{"compound": "diamond cubic silicon", "system": "Sb_Si-V_Si, charge 0, spin 1/2, about Cs symmetry, nucleus: Si with 3 Si at 2.34 to 2.35 Å and 1 Sb at 2.59 Å, 6.02 Å from the atom with the most spin", "method": "PBEsol on HSE06 geometries", "remark": "the ground state is unsure", "spin density integrated over the atom's Voronoi cell [electrons]": 0.036}
{"compound": "4H-SiC", "space_group": "P63mc", "system": "Ti on Si's site next to a vacancy of C, 4H polytype, charge -1, spin 1/2, on the hexagonal site of C and the quasi-cubic site of Si, about Cs symmetry, nucleus: Si with 4 C at 1.85 to 1.89 Å, 3.12 Å from the atom with the most spin, mean of 2 alike", "method": "r2SCAN on HSE06 geometries", "spin density integrated over the atom's Voronoi cell [electrons]": 0.007}